compound	symmetry	case	method	remark	result
amorphous SiO2 with 4.1 OH groups/nm²	-	C atom (in C12H14Hf; bonded to H, 2 C and Hf; one of 8 alike) of the adsorbed product of the step O-H* + O-Hf(MeCp)2(OMe)* → (O)2Hf(MeCp)2* + MeOH (earlier: Hf(MeCp)2Me(OMe) binds at O-H and loses Me as CH4), adsorbate coverage of 0.69 per nm²	HSE06 ΔSCF on r2SCAN+rVV10 geometries	not checked against measurements; one small patch, and a learned potential made the glass; the surface is metastable, as it has a lower form; the product may have lower forms	core-level C 1s binding-energy shift (relative to C bonded to H, 2 C and Hf in gaseous Hf(MeCp)2Me(OMe), 1.42, 1.42 and 2.50 Å from its heavy neighbours) 0.43 eV
amorphous InGaZnO4 (cooled at 270 K/ps)	-	In atom (bonded to 5 O and 1 H; to 5 O without the defect; 1.98 Å from the defect) at interstitial H (charge -1; as H on metal; nearest metals Zn at 1.7 Å, In at 2.0 Å, Zn at 2.1 Å, Ga at 2.7 Å and Ga at 3.4 Å)	HSE06 on r2SCAN geometries	such values missed their lab check, which had only other elements; a learned potential made the glass; usually not the lowest form at this charge	C_Q (e²qQ/h) of ¹¹⁵In -119 MHz
bare Si(100) in the p(2×2) buckled-dimer reconstruction	-	C atom (bonded to 3 H and Pt; C-Pt 2.10 Å) of intact adsorbed Pt(MeCp)Me3, adsorbate coverage of 0.85 per nm²	r2SCAN ΔSCF on r2SCAN+rVV10 geometries	its lab check passed, but had no case like this; partly dissociated, with a bond stretched by over 18%; at best metastable, as a reacted form is lower; a charge-transfer final state, so the main line may lie higher	binding energy Eb of the carbon 1s level with respect to the vacuum level of the surface without adsorbates (calibrated to one measured line) 288.25 eV
Ga2O3 (amorphous)	-	Ga atom (bonded to 5 O; 3.56 Å from the defect) at an O vacancy holding one H (charge +1; as H on metal; the missing O was bonded to 3 Ga; nearest metals Ga at 1.7 Å, Ga at 1.9 Å, Ga at 2.5 Å, Ga at 3.1 Å and Ga at 3.5 Å)	r2SCAN	such values missed their lab check; a learned potential made the glass	C_Q(⁷¹Ga) -12.3 MHz; EFG tensor asymmetry 0.83
hydroxylated monoclinic HfO2(001), with 7.6 bridging OH per nm², after replacing 1.9 OH per nm² by Br	-	1.05 nm² surface cell	r2SCAN+rVV10	from a provisional projection	mean Br-Hf ICOHP for added bromine bonded to 1 Hf -4.11 eV; mean ICOBI per Br–Hf bond, added Br with 1 Hf neighbours 0.74
clean Si0.5Ge0.5(001)-(2×1) strained to Si (−2.0%)	-	reaction GeH4(g) → GeH3* + H* (dissociative adsorption) at the two atoms of one dimer (bare Si and bare Si), 2.36 nm² surface cell	r2SCAN+rVV10	this method missed its lab check on barriers; one random arrangement of the alloy	activation barrier relative to the adsorbed state 0.53 eV; energy of the transition state above the separated reactants -0.03 eV; activation energy for the back reaction 2.29 eV; energetic span of the reaction path (largest rise from any state to a later one) 0.53 eV
the gas-phase dissociative ionization e⁻ + TaF4Cl → TaF3Cl + F⁺ + 2 e⁻	-	-	ωB97M-V//ωB97X-D3(BJ)	not checked against measurements	0 K thermochemical threshold energy 23.27 eV
beta-silicon nitride	-	phosphorus-on-silicon substitution neighboring a carbon-on-nitrogen substitution, charge -1, spin 1/2, on the N site with 3 Si at a mean 1.74 Å, about Cs symmetry, nucleus: Si with 4 N at 1.74 to 1.77 Å, 3.02 Å from the atom with the most spin	DD-PBE0 on HSE06 geometries	this charge is never the stable one; the isotropic part lacks core polarization	Fermi-contact hyperfine coupling a for silicon-29 -29.7 MHz; axial spin-dipolar term b of the ²⁹Si A-tensor (A∥ = a_iso + 2b) -1.32 MHz
polar orthorhombic (Pca21) ZrO2 with Ni on 9.38% of the cation sites and compensating vacancies on 4.69% of the O sites	-	stress-free, one quasi-random Zr29Ni3O61 cell, uniform polarization reversal with oxygen crossing the cation planes, through Pbcm	PBEsol	not checked against measurements	energy barrier to polarisation reversal, ΔEb 138.8 meV per formula unit; energy of the polarization-reversed state with respect to the starting state, for a fixed dopant arrangement 36.8 meV per formula unit; ½ΔP on switching, c-axis component 72.3 μC/cm²
ruthenium (Ru)	P63/mmc, hexagonal	interstitial nitrogen atom, ground-state configuration, N adjacent to 6 Ru	r2SCAN	rough, from a coarse k-mesh	relaxation volume ΔV_rel 8.1 Å³
HF adsorption complex on clean Cu(110)	-	undissociated, 0.93 molecules/nm²	r2SCAN+rVV10 in VASP	this method missed its lab check	binding energy to the surface (negative if bound) -0.37 eV
(0001)-oriented α-Al2O3 with a hydroxylated surface (15.3 bridging OH sites/nm²)	-	ordered monolayer of the aminosilane C6H17NSi (O-H* + R-SiMe2(NMe2) → O-SiMe2R* + HNMe2, R = ethyl), grafting density 3.41 molecules/nm², 2 per simulation cell	optB88-vdW on rev-vdW-DF2 geometries	not checked against measurements	energy change per molecule on reaction of the gas with the uncoated surface (negative if energy is released) 0.06 eV
polar dissociation of an isolated CH3CF2CH3 molecule to CH3CFCH3⁺ and F⁻ by electron impact	-	parent molecule: 2,2-difluoropropane	ωB97M-V//ωB97X-D3(BJ)	not checked against measurements	0 K thermochemical threshold energy 8.87 eV
monoclinic (P21/c) ZrO2 with La on 6.25% and Al on 6.25% of cation sites and compensating vacancies on 3.12% of O sites	-	fully relaxed, single Zr28La2Al2O62 SQS	r2SCAN+rVV10	-	ρ 5.737 g/cm^3; effective polar optical phonon frequency 331 1/cm
α-germanium	-	interstitial boron atom, charge state +1	r2SCAN + T-matrix	not checked against measurements	phonon-scattering resonance frequency f_res 4.0 THz
vapor-phase elimination of atomic H from RuH2 to give RuH	-	-	r2SCAN-D4//ωB97X-D3(BJ)	not checked against measurements	bond dissociation energy D_0 2.65 eV